When Cr replacing Hf in m-HfO2 (charge 0, spin 1, about C1 symmetry, nucleus: O with 1 Cr at 2.06 Å and 3 Hf at 2.17 to 2.26 Å, 2.06 Å from the atom with the most spin) is calculated with DD-PBE0 on HSE06 geometries, the isotropic hyperfine parameter a for ¹⁷O is 1.14 MHz, the uniaxial hyperfine constant b of the oxygen-17 nucleus (A∥ = a + 2b) is 2.16 MHz, the nuclear quadrupole coupling constant of ¹⁷O is -2.08 MHz and the spin density integrated over the atom's Voronoi cell is -0.013 electrons.
We ran DFT-HSE06 on Ti replacing Hf in ordered Hf0.5Zr0.5O2 (space group Pc, monoclinic) (polar orthorhombic phase, Hf and Zr in alternate (001) planes, charge -2, spin 1, about C1 symmetry, nucleus: O with 2 Zr at 2.11 to 2.18 Å, 1 Hf at 2.18 Å and 1 Ti at 2.19 Å, 2.19 Å from the atom with the most spin) and found that its isotropic hyperfine parameter a for ¹⁷O is 2.19 MHz, its uniaxial hyperfine constant b of the oxygen-17 nucleus (A∥ = a + 2b) is 0.51 MHz, its nuclear quadrupole coupling constant of ¹⁷O is -1.20 MHz, its asymmetry parameter η is 0.56, its spin density integrated over the atom's Voronoi cell is 0.030 electrons and its s-projected spin magnetization within the atom's PAW sphere is -0.001 electrons.
We ran DD-PBE0 on HSE06 geometries on a pair made of P replacing Si and C replacing O in alpha-quartz SiO2 (charge 0, spin 1/2, about C1 symmetry, nucleus: O with 1 P at 1.57 Å and 1 Si at 1.64 Å, 2.65 Å from the atom with the most spin) and found that its isotropic hyperfine parameter a for ¹⁷O is -28.2 MHz, its uniaxial hyperfine constant b of the oxygen-17 nucleus (A∥ = a + 2b) is -5.79 MHz, its nuclear quadrupole coupling constant of ¹⁷O is -7.39 MHz and its spin density integrated over the atom's Voronoi cell is 0.034 electrons.
When a pair made of a vacant O site and Si replacing Al in α-Al2O3 (space group R-3c, rhombohedral) (charge 0, spin 1/2, about C1 symmetry, nucleus: O with 3 Al at 1.81 to 1.90 Å, 2.2 Å from the atom with the most spin) is calculated with PBEsol on HSE06 geometries (remark: this charge is never the stable one), the isotropic hyperfine parameter a for ¹⁷O is -43.6 MHz, the uniaxial hyperfine constant b of the oxygen-17 nucleus (A∥ = a + 2b) is -6.68 MHz, the nuclear quadrupole coupling constant of ¹⁷O is 1.94 MHz and the spin density integrated over the atom's Voronoi cell is 0.046 electrons.
We ran DD-PBE0 on HSE06 geometries on interstitial O in cubic Y2O3 (space group Ia-3, cubic) (charge +1, spin 1/2, about C1 symmetry, nucleus: O with 4 Y at 2.26 to 2.37 Å, 3.75 Å from the atom with the most spin) and found that its isotropic hyperfine parameter a for ¹⁷O is -2.10 MHz, its uniaxial hyperfine constant b of the oxygen-17 nucleus (A∥ = a + 2b) is -2.38 MHz, its nuclear quadrupole coupling constant of ¹⁷O is -0.66 MHz and its spin density integrated over the atom's Voronoi cell is 0.012 electrons.
When a vacant Mg site in Mg1 O1 (space group Fm-3m, cubic) (charge +2, spin 2, about D4h symmetry, nucleus: O with 5 Mg at 2.07 to 2.10 Å, 3.0 Å from the atom with the most spin, mean of 2 alike) is calculated with DFT-HSE06 (remark: HSE06, which gave the structure, may spread the hole too far), the isotropic hyperfine parameter a for ¹⁷O is -5.95 MHz, the uniaxial hyperfine constant b of the oxygen-17 nucleus (A∥ = a + 2b) is -6.75 MHz, the nuclear quadrupole coupling constant of ¹⁷O is -2.47 MHz, the asymmetry parameter η is 0.00, the spin density integrated over the atom's Voronoi cell is 0.221 electrons and the s-projected spin magnetization within the atom's PAW sphere is 0.005 electrons.
When interstitial O in InGaZnO4 (space group P2/m) (Ga and Zn ordered in rows, charge +1, spin 1/2, about Cs symmetry, nucleus: O with 1 O at 1.31 Å, 1 Ga at 2.04 Å and 1 In at 2.31 Å, part of the defect and with the most spin) is calculated with DD-PBE0 on HSE06 geometries (remark: the state is in doubt), the isotropic hyperfine parameter a for ¹⁷O is -41.9 MHz, the uniaxial hyperfine constant b of the oxygen-17 nucleus (A∥ = a + 2b) is -85.4 MHz and the spin density integrated over the atom's Voronoi cell is 0.488 electrons.
We ran DD-PBE0 on HSE06 geometries on a vacant Zr site in baddeleyite (ZrO2) (charge -1, spin 1/2, about C1 symmetry, nucleus: O with 3 Zr at 2.06 to 2.11 Å, 2.89 Å from the atom with the most spin) (remark: the state is in doubt) and found that its isotropic hyperfine parameter a for ¹⁷O is -3.36 MHz, its uniaxial hyperfine constant b of the oxygen-17 nucleus (A∥ = a + 2b) is -2.45 MHz, its nuclear quadrupole coupling constant of ¹⁷O is 0.71 MHz and its spin density integrated over the atom's Voronoi cell is 0.013 electrons.
When Al replacing Ge in rutile GeO2 (charge 0, spin 1/2, about Cs symmetry, nucleus: O with 3 Ge at 1.89 to 1.90 Å, 2.66 Å from the atom with the most spin, mean of 2 alike) is calculated with PBEsol on HSE06 geometries, the isotropic hyperfine parameter a for ¹⁷O is -0.89 MHz, the uniaxial hyperfine constant b of the oxygen-17 nucleus (A∥ = a + 2b) is -5.10 MHz, the nuclear quadrupole coupling constant of ¹⁷O is 7.13 MHz and the spin density integrated over the atom's Voronoi cell is 0.030 electrons.
We ran r2SCAN on HSE06 geometries on Mg replacing Ga in β-Ga2O3 (space group C2/m, monoclinic) (charge 0, spin 1/2, on the Ga site with 6 O at a mean 2.00 Å, about C1 symmetry, nucleus: O with 2 Ga at 1.92 to 2.09 Å and 1 Mg at 2.15 Å, with the most spin) (remark: in a test radical the isotropic part was over 25% off the all-electron value) and found that its isotropic hyperfine parameter a for ¹⁷O is -88.6 MHz and its uniaxial hyperfine constant b of the oxygen-17 nucleus (A∥ = a + 2b) is -108 MHz.
When N replacing O in rutile SnO2 (space group P42/mnm, tetragonal) (charge +3, spin 1, about C1 symmetry, nucleus: O with 3 Sn at 2.06 to 2.15 Å, 2.7 Å from the atom with the most spin) is calculated with r2SCAN on HSE06 geometries (remark: this charge is never the stable one; in a test radical the isotropic part was over 25% off the all-electron value), the isotropic hyperfine parameter a for ¹⁷O is -10.2 MHz and the uniaxial hyperfine constant b of the oxygen-17 nucleus (A∥ = a + 2b) is -4.91 MHz.